Calculated properties

Compound  Symmetry  System  Functional  Remark  Linear-elastic shear modulus [GPa]
indium(III) phosphide  F-43m, cubic  under (111)[11-2] shear, all other stress components relaxed  DFT-r2SCAN  -  26.8
ruthenium metal  P63/mmc, hexagonal  under (0001)[1-100] shear, all other stress components relaxed  DFT-r2SCAN  -  199
ruthenium aluminide  Pm-3m, cubic  under (110)[001] shear, all other stress components relaxed  DFT-r2SCAN  -  134
Al  Fm-3m  in shear on (111) along [11-2], other stresses relaxed  DFT-r2SCAN  -  41
germanium  Fd-3m, cubic  under (110)[001] shear, all other stress components relaxed  DFT-r2SCAN  -  67
boron arsenide  F-43m, cubic  under (111)[-1-12] shear, all other stress components relaxed  DFT-r2SCAN  -  123
SiO2  P3121  α-quartz structure, in shear on (01-11) along [2-1-10], other stresses relaxed  DFT-r2SCAN  the indices depend on the axes' setting, which may be turned 180° about c from the usual one  27.8